With PBEsol, we obtain for Zr5Ti3N8 (space group P2/m) a density of states within about 0.4 eV of the Fermi energy of 0.367 states/eV per atom.
Calculations on CaLaCuTe3 (space group P21/m) with r2SCAN+rVV10 yield a mean atomic volume of 31.4 Å^3/atom.
Calculations on CrMoPt6 (space group P-6m2) with optB88-vdW yield a density of states within about 0.4 eV of the Fermi energy of 1.127 states/eV per atom, a degree of spin polarisation around E_F of 30.21 % and a highest spin moment of any atom of 2.840 μ_B.
Calculations on Hf9TaNb2O3 (space group P-3m1) with AM05 yield a density of states within about 0.4 eV of the Fermi energy of 0.683 states/eV per atom.
With r²SCAN, we obtain for C14 Laves phase TaCo2 a lattice parameter a of 4.784 Å and a cell length c of 7.765 Å. Experimentally, it has a = 4.797, c = 7.827 Å (α, MgZn2 type, X-ray diffraction).
Calculations on a Ru-on-Zn substitution in hexagonal ZnS (substituted fraction x = 1/18) with EV93 (remark: doubtful: a missing or small moment may come from starting with too little spin, or none) yield a total spin moment per cell of 2.007 μ_B and a highest spin moment of any atom of 1.355 μ_B.
With r2SCAN+rVV10, we obtain for ThSe2Cl2 (space group C2/m) a calculated minimum direct band gap of 1.413 eV.
Calculations on Sr4CaO5 (space group I4/m) with r²SCAN yield a lattice parameter a of 8.045 Å and a cell length c of 5.101 Å.
Calculations on a Zr-on-Ta substitution in TaVAl6 (space group P4/mmm) (substituted fraction x = 1/4) with PBEsol yield a ΔE_sub of -0.53 eV.
With PBEsol, we obtain for the neutral Si self-interstitial in GeSi15 (space group Pmm2) (32-atom cell, Si-rich growth conditions) (remark: doubtful) an energy of formation of 3.17 eV.
Calculations on the (110) surface of Ca2AuN (space group Cmcm) (6.8 Å film) with r²SCAN yield an IP of 2.53 eV.
Calculations on a Mo-on-vanadium substitution in quadruple perovskite CaPd3V4O12 (substituted fraction x = 1/8) with r²SCAN yield a density of states within about 0.4 eV of the Fermi energy of 0.370 states/eV per atom, a degree of spin polarisation around E_F of 82.03 %, a total spin moment per cell of 9 μ_B and a highest spin moment of any atom of 1.081 μ_B.